DFT results

amorphous phase of ZnSnO3, reaction Sn-O + HF → Sn-F + H-O of one molecule with one Sn-O bond, at one 2.03 Å Sn–O bond chosen for a low-energy product, with the attacked Sn bonded to 5 O and the leaving O bonded to 3 Sn at 114° and 144° to the bond, in the product by r²SCAN+rVV10 (remark: a learned potential made the glass; other bonds change too; the molecule splits at another bond first; the attacked bond doesn't fully break) -> distance from the attacked Sn to the leaving O 2.06 Å, distance from the attacked Sn to the molecule's F 2.22 Å, distance from the molecule's F to the transferred H 3.40 Å, distance from the leaving O to the transferred H 1.01 Å
amorphous phase of SnO2, reaction Sn-O + H2O → Sn-OH + H-O of one molecule with one Sn-O bond, at the top of the reaction barrier for one typical 2.04 Å bond, first shell of the attacked Sn: 7 O, of the leaving O: 3 Sn at 109° and 133° to the bond by r²SCAN+rVV10 (remark: a learned potential made the glass) -> distance from the attacked Sn to the leaving O 2.83 Å, distance from the attacked Sn to the molecule's O 2.16 Å, distance from the molecule's O to the transferred H 1.26 Å, distance from the leaving O to the transferred H 1.10 Å